{"formula": "TaP", "sg": "P-6m2", "case": "at a (0001) biaxial strain of -1.2%", "xc": "DFT (PBEsol)", "N(E) within ~0.4 eV of E_F [states/eV per atom]": 0.173}
{"formula": "Ag5Hg", "sg": "P3m1", "case": "Au_Ag (site 6 of 10), 10% Au-doped", "xc": "DFT (PBEsol)", "N(E) within ~0.4 eV of E_F [states/eV per atom]": 0.276}
{"formula": "Ag10Cu2Sn3Sb", "sg": "Pm", "case": "neutral V_Ag (site 6 of 10), 32-atom supercell", "xc": "revPBE", "N(E) within ~0.4 eV of E_F [states/eV per atom]": 0.283}
{"formula": "MoRe3S4Te4", "sg": "R3m", "xc": "DFT (PBE)", "remark": "doubtful", "N(E) within ~0.4 eV of E_F [states/eV per atom]": 0.244}